Simulation summary

- Y$_{6}$PuO$_{12}$ in R$\bar{3}$, rhombohedral: r2SCAN nearest neighbours (Pu–O) 2.07 Å, nearest neighbours (Y–O) 2.21 Å